First-principles data

optB86b-vdW on r2SCAN geometries predicts that Al on Si's site in TiSi (Pnma) (remark: not checked against measurements) has a solution energy (against bulk Al and bulk Si) of 0.89 eV.
harmonic transition-state theory on rev-vdW-DF2 gives the reaction of adsorbed RhCl(PF3)2 with adsorbed BH2 to form adsorbed Rh(PF3)2 and BH2Cl on Rh(100) (remark: this method missed its lab check on barriers; a bond is so stretched that an adsorbate may be little more than its pieces; only an estimate, as no saddle converged; further bonds break past the saddle) a log10 of the forward rate constant in s⁻¹ (200 °C, per site at unit coverages) of 2.1, a log10 of the forward rate constant in s⁻¹ (300 °C, per site at unit coverages) of 3.9 and a log10 of the forward rate constant in s⁻¹ (400 °C, per site at unit coverages) of 5.2.
r²SCAN predicts that a La dopant on an Al site (LaAl) in GaAl<sub>3</sub>P<sub>4</sub> (P-43m, #215) (chemically ordered alloy) (remark: this charge state isn't settled) has a distance from the La atom to its nearest neighbour, P (charge +1) of 2.73 Å and a displacement of the La atom from the lattice site (charge +1) of 0.59 Å.
HSE06 predicts that a pair made of a Sc dopant on a Zr site and an O-site vacancy (ScZr–VO) in monoclinic ZrO<sub>2</sub> (charge +2, spin 1/2, on the O site with 3 Zr at a mean 2.09 Å, about C1 symmetry, nucleus: Zr with 7 O at 2.05 to 2.36 Å, 2.36 Å from the atom with the most spin) (remark: the isotropic part is numerically unsure by about 3 MHz; the isotropic part lacks core polarization) has an isotropic ⁹¹Zr hyperfine coupling a of 8.00 MHz.
DD-PBE0 on HSE06 geometries predicts that La on Hf's site next to Ta on Hf's site in HfO2 (Pca21) (charge -1, spin 1/2, about C1 symmetry, nucleus: Hf with 7 O at 2.04 to 2.24 Å, 3.51 Å from the atom with the most spin) (remark: the electron may be partly the host's own) has a net spin on the atom (in its Voronoi cell) of 0.004 electrons.
r2SCAN + T-matrix and Boltzmann transport predicts that a Gd dopant on a Ga site (GdGa) in ZnInGaO<sub>4</sub> (R3m, #160) (direction-averaged, ordered cell, neutral charge state) (remark: this method missed its lab check; the real, disordered material conducts heat much less well) has a threshold defect concentration (lowering the lattice thermal conductivity at 300 K by 10%) of 3.3e+19 cm⁻³ and a threshold defect concentration (lowering the lattice thermal conductivity at 300 K by 50%) of 8.9e+20 cm⁻³.
harmonic transition-state theory on optB88-vdW//rev-vdW-DF2 gives CH_ad → C<sub>ad</sub> + H_ad on Si/Ti-terminated Ti<sub>5</sub>Si<sub>3</sub>(0001) (remark: the same calculation in rev-vdW-DF2 missed its lab check on barriers; the program warned about an electronic state; an adsorbed atom has sunk below the surface) a log10 of the backward rate constant in s⁻¹ (300 °C, per site at unit coverages) of -21.0.
HSE06 ΔSCF on r2SCAN+rVV10 geometries predicts that a Cl atom (no bond to the surface; accepting 3 H bonds from O) of reacted SiCl4 (split into Cl3Si (on O) and Cl (with no bond to the surface)) on amorphous Ta<sub>2</sub>O<sub>5</sub> with a surface OH density of 4.7 nm⁻² (surface coverage 0.79 nm⁻²) (remark: not checked against measurements; one small patch, and a learned potential made the glass; the surface is metastable, as it has a lower form; other products may be lower) has a core-level Cl 2p3/2 binding-energy shift (relative to Cl bonded to Si in gaseous SiCl4) of -5.22 eV.
r2SCAN-D4/SMD//B3LYP-D4 predicts that the rupture of the Hf–N bond of HfF<sub>3</sub>-NHHf(OH)<sub>3</sub> (a molecular model of the oxidised surface of hafnium nitride) by the HF<sub>2</sub>⁻ anion in water (3 extra explicit H2O, [etchant] = 1 M, incoming ligand coordinates to the metal first) (remark: this method missed its lab check; the change with temperature is unreliable; the metal has fewer neighbors than in many solids, so may react far more easily than its film; the metal may hold too few waters; ωB97M-V's barriers on metals are below measured ones; forms with a further bridge, which can be much lower, were left out) has a log10 of the Eyring rate per bond in s⁻¹ (80 °C, 1 mol/L of etchant) of 3.5.
RPBE//rev-vdW-DF2 gives H/Ni<sub>2</sub>Al<sub>3</sub>(10-11) adlayer system with atomic H on the Al termination (A = 1.21 nm²) (remark: not checked against measurements; lies above a mixture of thinner and denser layers in rev-vdW-DF2) a mean formation energy per adsorbate (6.6 per nm², against H2(g)) of -0.10 eV and a mean formation energy per adsorbate (8.3 per nm², against H2(g)) of -0.09 eV.
r²SCAN gives a Ga atom (bonded to 4 O; 2.88 Å from the defect) at interstitial H (charge +1; as a hydroxyl; nearest metals Ga at 2.4 Å, In at 2.5 Å, In at 2.5 Å, Zn at 2.7 Å and Ga at 2.9 Å) in amorphous mixed oxide of indium, gallium and zinc in the atomic proportions 1:3:2 (remark: such values missed their lab check; a learned potential made the glass) a quadrupole coupling C_Q of ⁷¹Ga of -9.4 MHz and a field-gradient asymmetry η of 0.85.
PBE0-D3(BJ)//ωB97X-D3(BJ) gives an intermediate of the gas-phase oxidative addition Rh(EtCp) + H2S → RhH(EtCp)(SH) (triplet, with both the old and the new bonds) (remark: not checked against measurements) an enthalpy at 298 K relative to the separated reactants of -102.5 kJ/mol.
ωB97M-V/SMD//B3LYP-D4 gives water attack on Si(SiH<sub>3</sub>)<sub>3</sub>-H (a cluster analogue of silicon) with Si–H bond rupture in aqueous media (1 extra explicit H2O, pure water, direct path, no adduct) (remark: this method missed its lab check; the change with temperature is unreliable) a Gibbs energy barrier at 80 °C (largest rise from the reactants or any minimum reached first) of 183.2 kJ/mol, a log10 of the Eyring rate per bond in s⁻¹ (80 °C, in pure water) of -14.2, a Gibbs energy barrier at 160 °C (largest rise from the reactants or any minimum reached first) of 194.9 kJ/mol and a log10 of the Eyring rate per bond in s⁻¹ (160 °C, in pure water) of -10.5.
PBE0-D3(BJ)//ωB97X-D3(BJ) predicts that the electron-induced dipolar dissociation of gaseous V(NCO)<sub>4</sub> into V(NCO)<sub>3</sub>⁺ and NCO⁻ (remark: not checked against measurements) has a thermochemical threshold energy at 0 K of 8.40 eV.
PBE0-D3(BJ)/SMD//B3LYP-D4 predicts that H<sub>3</sub>PO<sub>4</sub>-assisted hydrolysis of the Ge–Ge bond in the germanium cluster model GeH(GeH<sub>3</sub>)(OH)-GeH<sub>3</sub> in aqueous solution (3 added explicit waters, c(etchant) = 1 mol/L, direct no-adduct path instead of the lowest path located) (remark: this method missed its lab check; the vibrations don't confirm a saddle; ωB97M-V's barriers for Ge and SiGe are far above those from measured etch rates) has a Gibbs energy barrier at 25 °C (largest rise from the reactants or any minimum reached first) of 147.9 kJ/mol.
HSE06 on r2SCAN geometries predicts that an O atom (neighbours Ga at 2.02 Å (which has 5 O), In at 2.11 Å (4 O), In at 2.14 Å (5 O); 2.54 Å from the defect) at an O vacancy (charge 0; the missing O was bonded to 2 In and 2 Ga; nearest metals Ga at 1.6 Å, In at 2.0 Å, In at 2.2 Å, Ga at 2.2 Å and Zn at 3.5 Å) in amorphous mixed oxide of indium, gallium and zinc in the atomic proportions 2:3:1 (remark: such values missed their lab check; a learned potential made the glass) has a quadrupole coupling C_Q of ¹⁷O of 5.39 MHz and a field-gradient asymmetry η of 0.39.